Simulation summary

formula & system & method & result \\
\hline
intermediate complex in the ligand exchange MoOF₄ + AlCl₃ → MoOClF₃ + AlCl₂F in the gas phase & singlet, with both the old and the new bonds & ωB97X-D3(BJ) & S$_{rel}$ (298 K, 1 bar, separated reactants as zero) -164.5 J/(mol K); q$_{Hirshfeld}$ (first reactant fragment) 0.06 e \\
reactant adduct of the vapor-phase abstraction step TaI$_5$ + SiCl$_3$ → TaI$_4$ + SiCl$_3$I & spin-1/2 state & ωB97X-D3(BJ) & S$_{rel}$ (298 K, 1 bar, separated reactants as zero) -147.0 J/(mol K); q$_{Hirshfeld}$ (first reactant fragment) 0.00 e; fragment spin population of reactant 1 0.01 \\
reactant complex of the gas-phase abstraction Pt(CH3)3Cp + H → Pt(CH2)(CH3)2Cp + H2 & spin-1/2 state & ωB97X-D3(BJ) & S$_{rel}$ (298 K, 1 bar, separated reactants as zero) -61.1 J/(mol K); q$_{Hirshfeld}$ (first reactant fragment) -0.02 e; fragment spin population of reactant 1 0.02 \\
reactant complex for gas-phase abstraction from Ta(CH$_3$)$_3$Cl$_2$ by atomic hydrogen to give Ta(CH$_3$)$_3$Cl and HCl & spin-1/2 state & ωB97X-D3(BJ) & S$_{rel}$ (298 K, 1 bar, separated reactants as zero) -94.0 J/(mol K); additional inter-reactant Ta–H bond distance 1.91 Å; Ta–H Mayer BO (additional inter-reactant bond) 0.49; q$_{Hirshfeld}$ (first reactant fragment) -0.04 e; fragment spin population of reactant 1 0.71 \\
product complex of the gas-phase protolysis CoCp(CO)2 + CH3OH → Co(CH3O)(CO)2 + CpH & singlet state & ωB97X-D3(BJ) & S$_{rel}$ (298 K, 1 bar, separated reactants as zero) -174.6 J/(mol K); q$_{Hirshfeld}$ (first reactant fragment) 0.27 e \\
reactant complex of the gas-phase ligand exchange Pt(CH3)2(cod) + AlH3 → PtH(CH3)(cod) + AlH2(CH3) & singlet; cod: 1,5-cyclooctadiene & ωB97X-D3(BJ) & S$_{rel}$ (298 K, 1 bar, separated reactants as zero) -148.5 J/(mol K); additional inter-reactant Pt–Al bond distance 2.63 Å; Pt–Al Mayer BO (additional inter-reactant bond) 0.42; q$_{Hirshfeld}$ (first reactant fragment) 0.34 e \\
reactant complex (RC) for Al(CH$_3$)$_3$ + Si(OCH$_3$)(OSiH$_3$)$_3$ → Al(CH$_3$O)(CH$_3$)$_2$ + Si(CH$_3$)(OSiH$_3$)$_3$ in the gas phase & singlet; second reactant: a molecular model of a methoxy group; surface modeled: silica & ωB97X-D3(BJ) & S$_{rel}$ (298 K, 1 bar, separated reactants as zero) -211.9 J/(mol K); q$_{Hirshfeld}$ (first reactant fragment) -0.25 e \\
the reactant complex of the gas-phase oxidative addition RhCp(CO) + HI → RhHCpI(CO) & singlet & ωB97X-D3(BJ) & S$_{rel}$ (298 K, 1 bar, separated reactants as zero) -137.9 J/(mol K); q$_{Hirshfeld}$ (first reactant fragment) -0.16 e \\
the reactant complex of the gas-phase silylation CoCl2 + SiH4 → Co(SiH3)Cl + HCl & quartet & ωB97X-D3(BJ) & S$_{rel}$ (298 K, 1 bar, separated reactants as zero) -111.8 J/(mol K); Co–H bond length for the shorter additional bond between the two reactants 2.01 Å; Mayer BO (Co-H, shorter additional reactant–reactant bond) 0.18; d(Co–H) of the longer extra bond linking the two reactants 2.02 Å; Co–H Mayer bond order (longer extra bond linking the reactants) 0.18; q$_{Hirshfeld}$ (first reactant fragment) -0.22 e \\
intermediate of the gas-phase ligand exchange Ru(EtCp)2 + AlCl3 → Ru(EtCp)Cl + Al(EtCp)Cl2 & S = 0, new bonds formed and old bonds not yet broken & ωB97X-D3(BJ) & S$_{rel}$ (298 K, 1 bar, separated reactants as zero) -174.0 J/(mol K); q$_{Hirshfeld}$ (first reactant fragment) 0.31 e \\
reactant complex (RC) of the protolysis IrF$_6$(g) + CH$_3$OH(g) → Ir(CH$_3$O)F$_5$(g) + HF(g) & quartet PES & ωB97X-D3(BJ) & S$_{rel}$ (298 K, 1 bar, separated reactants as zero) -118.7 J/(mol K); q$_{Hirshfeld}$ (first reactant fragment) -0.45 e; fragment spin population of reactant 1 2.00 \\
reactant-complex minimum on the gas-phase potential energy surface for the oxidative addition Co(CH$_2$CHCH$_2$)(CO)$_2$ + SiH$_2$Cl$_2$ → Co(CH$_2$CHCH$_2$)(SiH$_2$Cl)Cl(CO)$_2$ & singlet state & ωB97X-D3(BJ) & S$_{rel}$ (298 K, 1 bar, separated reactants as zero) -185.4 J/(mol K); additional inter-reactant Co–H bond distance 1.50 Å; Co–H Mayer BO (additional inter-reactant bond) 0.54; q$_{Hirshfeld}$ (first reactant fragment) 0.15 e \\
an intermediate of the gas-phase ligand exchange TiF4 + Al(C2H5)3 → Ti(C2H5)F3 + Al(C2H5)2F & singlet, with both the old and the new bonds & ωB97X-D3(BJ) & S$_{rel}$ (298 K, 1 bar, separated reactants as zero) -176.8 J/(mol K); q$_{Hirshfeld}$ (first reactant fragment) -0.18 e \\
intermediate of the gas-phase abstraction MoO2I2 + CH3 → MoO2I + CH3I & doublet, with both the old and the new bonds & ωB97X-D3(BJ) & S$_{rel}$ (298 K, 1 bar, separated reactants as zero) -125.8 J/(mol K); q$_{Hirshfeld}$ (first reactant fragment) -0.13 e; fragment spin population of reactant 1 0.98 \\
product complex of the gas-phase protolysis Pt(MeCp)(CH3)3 + CH3OH → Pt(CH3O)(CH3)3 + MeCpH & singlet; MeCpH: 1-methylcyclopentadiene & ωB97X-D3(BJ) & S$_{rel}$ (298 K, 1 bar, separated reactants as zero) -181.9 J/(mol K); q$_{Hirshfeld}$ (first reactant fragment) 0.27 e \\
post-reaction complex of the abstraction CoCl$_2$ + SiH$_3$ → CoCl + SiH$_3$Cl in the gas phase & triplet state & ωB97X-D3(BJ) & S$_{rel}$ (298 K, 1 bar, separated reactants as zero) -141.4 J/(mol K); additional inter-reactant Co–Si bond distance 2.22 Å; Co–Si Mayer BO (additional inter-reactant bond) 0.64; additional inter-reactant Co–H bond distance 1.77 Å; Co–H Mayer BO (additional inter-reactant bond) 0.30; q$_{Hirshfeld}$ (first reactant fragment) -0.27 e \\
the reactant complex of the gas-phase reaction MoO2Br2 + SiF(OSiH3)3 → MoO2BrF + SiBr(OSiH3)3 & singlet; second reactant: a molecular model of a fluoride; surface modeled: silica & ωB97X-D3(BJ) & S$_{rel}$ (298 K, 1 bar, separated reactants as zero) -181.5 J/(mol K); q$_{Hirshfeld}$ (first reactant fragment) 0.04 e \\
gas-phase adduct of MoOF₄ with HCOOH preceding protonolysis to MoO(HCOO)F₃ and HF & singlet & ωB97X-D3(BJ) & S$_{rel}$ (298 K, 1 bar, separated reactants as zero) -158.1 J/(mol K); q$_{Hirshfeld}$ (first reactant fragment) -0.12 e \\
intermediate of the gas-phase oxidative addition IrCp(CO) + SiH2Cl2 → IrH(SiHCl2)Cp(CO) & triplet, with both the old and the new bonds, off the path & ωB97X-D3(BJ) & S$_{rel}$ (298 K, 1 bar, separated reactants as zero) -166.9 J/(mol K); additional inter-reactant Ir–Cl bond distance 3.05 Å; Ir–Cl Mayer BO (additional inter-reactant bond) 0.16; q$_{Hirshfeld}$ (first reactant fragment) 0.21 e; fragment spin population of reactant 1 1.47 \\
an intermediate of the gas-phase ligand exchange RhF6 + Al(CH3)3 → Rh(CH3)F5 + Al(CH3)2F & quartet, whose only reacting bonds are the old Rh-F and the new Al-F & ωB97X-D3(BJ) & S$_{rel}$ (298 K, 1 bar, separated reactants as zero) -138.9 J/(mol K); additional inter-reactant F–Al bond distance 1.92 Å; F–Al Mayer BO (additional inter-reactant bond) 0.43; q$_{Hirshfeld}$ (first reactant fragment) -0.21 e; fragment spin population of reactant 1 2.01 \\
intermediate in the gas-phase reaction IrCl(CO)$_3$ + SiH$_4$ → Ir(SiH$_3$)(CO)$_3$ + HCl & multiplicity 1, with Ir–Cl (breaking) and Ir–Si (forming) as its only reacting bonds & ωB97X-D3(BJ) & S$_{rel}$ (298 K, 1 bar, separated reactants as zero) -138.3 J/(mol K); additional inter-reactant Ir–H bond distance 1.61 Å; Ir–H Mayer BO (additional inter-reactant bond) 0.77; q$_{Hirshfeld}$ (first reactant fragment) 0.11 e \\
the reactant complex of the gas-phase oxidative addition Ir(MeCp) + NH3 → IrH(MeCp)(NH2) & triplet & ωB97X-D3(BJ) & S$_{rel}$ (298 K, 1 bar, separated reactants as zero) -139.6 J/(mol K); q$_{Hirshfeld}$ (first reactant fragment) -0.27 e; fragment spin population of reactant 1 1.92 \\
gas-phase ligand-exchange intermediate (reactants Hf(CH$_3$O)$_4$ + BH$_3$, products HfH(CH$_3$O)$_3$ + BH$_2$OCH$_3$) & S = 0, new bonds formed and old bonds not yet broken & ωB97X-D3(BJ) & S$_{rel}$ (298 K, 1 bar, separated reactants as zero) -154.4 J/(mol K); additional inter-reactant Hf–B bond distance 2.42 Å; Hf–B Mayer BO (additional inter-reactant bond) 0.30; additional inter-reactant Hf–H bond distance 2.30 Å; Hf–H Mayer BO (additional inter-reactant bond) 0.17; q$_{Hirshfeld}$ (first reactant fragment) 0.17 e \\
the product complex of the gas-phase ligand exchange WCl5 + AlI3 → WCl4I + AlClI2 & doublet & ωB97X-D3(BJ) & S$_{rel}$ (298 K, 1 bar, separated reactants as zero) -181.7 J/(mol K); additional inter-reactant Cl–Al bond distance 2.23 Å; Cl–Al Mayer BO (additional inter-reactant bond) 0.76; q$_{Hirshfeld}$ (first reactant fragment) 0.06 e; fragment spin population of reactant 1 0.89 \\